Calculated properties

NbCp(CO)4 adsorbed on Si-terminated NbSi2(10-12) / detailed balance with unit sticking on rev-vdW-DF2 (remark: this method missed its lab check on binding energies; some starts fell apart, so it may be short-lived) / log10 k$_{des}$ (s⁻¹) at 200 °C 3.0 / log10 k$_{des}$ (s⁻¹) at 300 °C 5.9 / log10 k$_{des}$ (s⁻¹) at 400 °C 7.9
Ru(EtCp)(dmpd) adsorbed on Ru(10-15), dmpd: 2,4-dimethylpentadienyl / detailed balance with unit sticking on optB88-vdW//rev-vdW-DF2 (remark: the same calculation in rev-vdW-DF2 missed its lab check on binding energies) / log10 k$_{des}$ (s⁻¹) at 200 °C -26.9 / log10 k$_{des}$ (s⁻¹) at 300 °C -19.1 / log10 k$_{des}$ (s⁻¹) at 400 °C -13.7
Al(N(CH$_3$)$_2$)(C$_2$H$_5$)$_2$ adsorbate on Al$_3$Ti(110) with Al termination / detailed balance with unit sticking on rev-vdW-DF2 (remark: this method missed its lab check on binding energies; some starts fell apart, so it may be short-lived) / log10 k$_{des}$ (s⁻¹) at 200 °C 0.2 / log10 k$_{des}$ (s⁻¹) at 300 °C 3.5 / log10 k$_{des}$ (s⁻¹) at 400 °C 5.8
CH3CHO adsorbed on Ni-terminated δ-Ni2Si(100) (axes b < a < c) / detailed balance with unit sticking on optB88-vdW//rev-vdW-DF2 (remark: the same calculation in rev-vdW-DF2 missed its lab check on binding energies) / log10 k$_{des}$ (s⁻¹) at 200 °C 6.8 / log10 k$_{des}$ (s⁻¹) at 300 °C 8.4 / log10 k$_{des}$ (s⁻¹) at 400 °C 9.5